Crystal & Case & Theory & Remark & ΔIP vs. bare film (bulk VBM reference, mean of both surfaces) [eV] \\
\hline
unsupported (010) nanosheet comprising 6 cationic layers of orthorhombic Pbcn-Hf$_{0.5}$Zr$_{0.5}$O$_2$ & 1 H$_2$O adsorbed on each side of the slab per 26 Å² cell, Hf and Zr on alternating planes, indexed to a 4.9 × 5.7 × 5.2 Å bulk cell & HSE06 on r2SCAN+rVV10 geometries & not checked against measurements; the bare film is only metastable; it may have no barrier to the lower form; sensitive to the arrangement of H; only metastable & -0.58 \\